First-principles data

formula; symmetry; theory; ΔEf [eV/atom]
TaSiGe2; P-4m2, No. 115; LDA; 0.71